First-principles data

## Ag3 Cu1 Sn4 Sr2 [P-4m2]
r²SCAN results
3d-projected electron count per Cu site in the occupied bands: 9.8
occupied Cu 3d band centre relative to E_F: -2.87 eV
4d-projected electron count per Ag site in the occupied bands: 9.8
occupied Ag 4d band centre relative to E_F: -5.28 eV
5s-projected electron count per Sn site in the occupied bands: 1.6
occupied Sn 5s band centre relative to E_F: -7.30 eV

## B1 H1 O3 Sr1 [P21/c]
r²SCAN results
1s-projected electron count per H site in the occupied bands: 0.4
band center ε_1s − E_VBM of occupied H states: -6.64 eV
2p-projected electron count per B site in the occupied bands: 1.1
band center ε_2p − E_VBM of occupied B states: -3.89 eV
2p-projected electron count per O site in the occupied bands: 5.1
band center ε_2p − E_VBM of occupied O states: -2.47 eV

## Al1 Au1 Hf1 Ni1 [P-3m1]
r²SCAN results
3p-projected electron count per Al site in the occupied bands: 2.6
occupied Al 3p band centre relative to E_F: -3.54 eV

## B4 Nb5 Ru10 Zn1 [P4/m]
r²SCAN results
4d-projected electron count per Nb site in the occupied bands: 4.0
occupied Nb 4d band centre relative to E_F: -2.91 eV
4d-projected electron count per Ru site in the occupied bands: 7.3
occupied Ru 4d band centre relative to E_F: -2.97 eV
3d-projected electron count per Zn site in the occupied bands: 9.9
occupied Zn 3d band centre relative to E_F: -6.97 eV

## K2CdGeTe4 [I-42m]
r2SCAN+rVV10 results
4p-projected electron count per Ge site in the occupied bands: 2.5
5s-projected electron count per Te site in the occupied bands: 1.8
band center ε_5s − E_VBM of occupied Te states: -10.22 eV
5p-projected electron count per Te site in the occupied bands: 4.7
band center ε_5p − E_VBM of occupied Te states: -1.58 eV

## C3H10BF4N [P21/m]
r2SCAN+rVV10 results
2p-projected electron count per N site in the occupied bands: 3.8
band center ε_2p − E_VBM of occupied N states: -5.55 eV
2p-projected electron count per F site in the occupied bands: 5.6
band center ε_2p − E_VBM of occupied F states: -1.75 eV

## Fe6 Hf1 Sn6 [P6/mmm]
r²SCAN results
5d-projected electron count per Hf site in the occupied bands: 3.4
occupied Hf 5d band centre relative to E_F: -2.25 eV
3d-projected electron count per Fe site in the occupied bands: 6.8
occupied Fe 3d band centre relative to E_F: -2.82 eV
5s-projected electron count per Sn site in the occupied bands: 1.4
occupied Sn 5s band centre relative to E_F: -8.02 eV

## Cu8 In1 Mg3 [P3m1]
r²SCAN results
3d-projected electron count per Cu site in the occupied bands: 9.8
occupied Cu 3d band centre relative to E_F: -3.11 eV
5s-projected electron count per In site in the occupied bands: 1.4
occupied In 5s band centre relative to E_F: -6.05 eV
5p-projected electron count per In site in the occupied bands: 3.2
occupied In 5p band centre relative to E_F: -3.33 eV

## TiNbC [R-3m]
r²SCAN results
3d-projected electron count per Ti site in the occupied bands: 2.8
occupied Ti 3d band centre relative to E_F: -2.33 eV
4d-projected electron count per Nb site in the occupied bands: 4.0
occupied Nb 4d band centre relative to E_F: -2.60 eV
2p-projected electron count per C site in the occupied bands: 3.3
occupied C 2p band centre relative to E_F: -4.08 eV

## Nb4 Pd1 Ta3 [Pmmm]
r²SCAN results
5d-projected electron count per Ta site in the occupied bands: 4.0
occupied Ta 5d band centre relative to E_F: -1.78 eV
4d-projected electron count per Nb site in the occupied bands: 4.3
occupied Nb 4d band centre relative to E_F: -1.94 eV
4d-projected electron count per Pd site in the occupied bands: 9.1
occupied Pd 4d band centre relative to E_F: -4.03 eV

## Ta3W2Mo [P4/mmm]
r²SCAN results
5d-projected electron count per Ta site in the occupied bands: 4.0
occupied Ta 5d band centre relative to E_F: -2.09 eV
5d-projected electron count per W site in the occupied bands: 5.0
occupied W 5d band centre relative to E_F: -2.03 eV
4d-projected electron count per Mo site in the occupied bands: 5.3
occupied Mo 4d band centre relative to E_F: -1.92 eV

## C1 Co1 La1 [P21/c]
r²SCAN results
5d-projected electron count per La site in the occupied bands: 2.2
occupied La 5d band centre relative to E_F: -2.76 eV
4f-projected electron count per La site in the occupied bands: 0.2
occupied La 4f band centre relative to E_F: -2.05 eV
3d-projected electron count per Co site in the occupied bands: 7.7
occupied Co 3d band centre relative to E_F: -2.43 eV